Calculated properties

crystal & symmetry & method & result \\
\hline
LaPdCuIn & R3m & r2SCAN meta-GGA & product of resistivity and electron mean free path along the least favourable axis 21.5 ×10⁻¹⁶ Ω m² \\
Sc$_6$Au$_5$Ga & Cmmm, no. 65 & r2SCAN meta-GGA & product of resistivity and electron mean free path along the least favourable axis 23.2 ×10⁻¹⁶ Ω m² \\
Fe$_2$Ni$_3$Rh$_3$ & Pmmm, no. 47 & r2SCAN meta-GGA & product of resistivity and electron mean free path along the least favourable axis 11.8 ×10⁻¹⁶ Ω m²; spin polarization of the current 32 % \\
Sr$_3$Pt$_7$Zn$_2$ & R$\bar{3}$m, no. 166 & r2SCAN meta-GGA & product of resistivity and electron mean free path along the least favourable axis 31.9 ×10⁻¹⁶ Ω m² \\